Calculations on the fcc Cu(111)–C11b MoSi2(110) contact (from bottom to top, 3:1 cell coincidence, strain no more than 1.7%, close-packed rows aligned) with DFT (r2SCAN) (remark: an idealized interface) yield a Bader charge per area on the lower Cu (positive = electron loss) of -0.9 e/nm² and a net Bader charge per area of the upper MoSi2 of 0.9 e/nm². Calculations on fcc copper(111) electrodes sandwiching roughly 10 Å of melt-quenched W2C (most stable of 3 small samples, bottom-up order, parallel close-packed rows, the two leads twinned) with DFT (r2SCAN) (remark: a learned potential made the glass) yield a Bader charge per area on the lower Cu (positive = electron loss) of -0.1 e/nm², a net Bader charge per unit area of the W2C of 0.0 e/nm² and an areal Bader charge density of the top Cu of 0.1 e/nm².